O vacancy–Cl complex in the interface region of Al2O3 on the As-terminated (001) surface of In0.5Ga0.5As, 1.0 Å into amorphous Al2O3 from interface 1, the upper As-terminated In0.5Ga0.5As(001) face against Al2O3 by TASK (remark: one site in one model; a metastable level in HSE06; the defect moves or rebonds away from this site; includes a wider rearrangement of the stack; the same calculation in HSE06 missed its lab check) → (0/-1) charge transition level above the VBM of In0.5Ga0.5As 0.45 eV